Computed values

Mo5Nb2Ta (space group I4/mmm), in the TaW2Mo5 lattice; v2-sregTM; density of states within about 0.2 eV of the Fermi level 0.500 states/eV per atom